Computed values

With DFT (PBE), we obtain for the (100) face of NaMnP (space group P4/nmm, no. 129) (slab thickness = 9.3 Å) an electron work function of 3.2 eV.